First-principles data

formula & symmetry & case & functional & remark & result \\
\hline
monoclinic Sc$_{2}$InAgSe$_{4}$ & P2/m & - & r2SCAN & - & mean Ag-site bond distance (CN = 6) 3.027 Å \\
rhombohedral Ag$_{3}$Mn$_{3}$VS$_{8}$ & R$\bar{3}$m & under biaxial strain of +1.5% in the (0001) plane, other dimensions fixed & HSE06 & - & computed bandgap energy 0.00 eV \\
Au4Hf2Se5S & Pm & - & TASK & doubtful & extinction coefficient κ (λ = 589 nm) 0.640 \\
trigonal InScN$_{2}$ & P$\bar{3}$m1 & at the lattice parameters of GaScN$_{2}$ & r2SCAN+rVV10 & - & B$_{0}$ 288 GPa \\
hexagonal FeB$_{2}$ & P6/mmm & - & vdW-DF2 & doubtful: it relaxed to a cell whose proportions differ from the given one's by over 8% & DOS within ~0.2 eV of E$_{F}$ 0.910 states/eV per atom; mean Fermi velocity ⟨v$_{F}$⟩ 2.212 10⁵ m/s; near-E$_{F}$ spin polarization -58.67 %; Hill-averaged shear modulus G$_{H}$ 73.22 GPa; isotropic Young's modulus in the Voigt–Reuss–Hill (VRH) scheme 197.4 GPa; second-order elastic constant C$_{11}$ 440.9 GPa \\
ZrS2 & P63mc & - & MVS & - & m$_{e}$* 0.80 m_e \\
trigonal SrCaAu$_{2}$Si$_{2}$ & P$\bar{3}$m1 & - & r2SCAN & - & calculated density 6.849 g/cm³; average nearest-neighbour interatomic distance 2.733 Å; cell length a 4.230 Å; unit-cell edge length c 9.041 Å; mean Si-site bond distance (CN = 3) 2.442 Å \\
W2Au & I4/mmm & - & r2SCAN & - & E$_{f}$ 0.45 eV atom⁻¹ \\
MnFe2PtNi2 & C2/m & - & PET-OMat-S (machine-learned potential) & - & Hill-averaged shear modulus G$_{H}$ 69.07 GPa; isotropic Young's modulus in the Voigt–Reuss–Hill (VRH) scheme 172.9 GPa; isotropic Poisson ratio (VRH) 0.252; longitudinal wave velocity of the polycrystalline aggregate 4.405 km/s; polycrystalline transverse sound velocity 2.537 km/s; Debye temperature (elastic) 362.8 K \\
tetragonal Sr$_{2}$SiO$_{4}$ & I4/mmm & - & SevenNet-0 (machine-learned potential) & - & mean atomic volume 12.3 Å³ per atom \\
tetragonal MoCu$_{2}$ & I4/mmm & - & SevenNet-0 (machine-learned potential) & without LO-TO splitting & ω$_{max}$(Γ) 202 1/cm \\
tetragonal LaVMnP$_{2}$ & I$\bar{4}$m2 & - & HSE06 & doubtful: it includes the strain energy of another functional's geometry & E$_{f}$ -1.05 eV atom⁻¹ \\
rhombohedral Y$_{3}$Sc$_{3}$B$_{2}$N$_{8}$ & R3m & - & HSE06 & - & computed smallest valence-to-conduction band gap at the same k-point 1.706 eV \\
tetragonal TiCoAgAl & I$\bar{4}$m2 & - & PBEsol & doubtful: the cell is unstable against strain in DFT & second-order elastic constant C$_{11}$ 103.6 GPa; second-order elastic constant C$_{12}$ 221.4 GPa; second-order elastic constant C$_{13}$ 134.7 GPa; second-order elastic constant C$_{33}$ 178.6 GPa; second-order elastic constant C$_{44}$ 34.72 GPa \\
Ni2C & Pnnm & - & PBEsol & - & calculated density 7.768 g/cm³; average nearest-neighbour interatomic distance 1.898 Å; cell length a 4.085 Å; b-axis lattice constant 4.681 Å; unit-cell edge length c 2.893 Å; mean Ni-site bond distance (CN = 3) 1.898 Å \\
Sc5Pt4Sn & P4/mmm & +2.4% uniaxial strain along [100] & LDA (VWN) & - & DOS within ~0.2 eV of E$_{F}$ 0.682 states/eV per atom \\
orthorhombic TiMo$_{2}$Co & Imm2 & magnetic ordering: 90° spiral & PBEsol & - & computed bandgap energy 0.00 eV \\
orthorhombic Cd$_{3}$HgS$_{4}$ & Pmm2 & - & HSE12s & - & computed smallest valence-to-conduction band gap at the same k-point 1.707 eV \\
orthorhombic Li$_{2}$HgSiS$_{2}$Se$_{2}$ & Aem2 & - & PBEsol & - & m$_{e}$* 0.27 m_e \\
trigonal V$_{2}$WN$_{3}$ & P3 & ε$_{biax}$ = -1% in the (0001) plane & r2SCAN & - & mean atomic volume 9.7 Å³ per atom \\
Ag2CuAl3 & P3m1 & - & PBEsol+SOC & doubtful & DOS within ~0.2 eV of E$_{F}$ 0.252 states/eV per atom \\
RbPbRhF6 & F-43m & - & WC & - & directionally averaged hole effective mass (harmonic mean) 5.505 m_e \\
C4H7BrINS2 & Cc & - & r2SCAN & - & E$_{f}$ -0.17 eV atom⁻¹ \\
orthorhombic LiCaCl$_{3}$ & Cmc2$_{1}$ & [001], [010] shear strain component = +1.12% & HSE06+D3 & - & computed smallest valence-to-conduction band gap at the same k-point 6.907 eV; strain energy per atom 0.138 meV per atom; shear stress component 0.163 GPa \\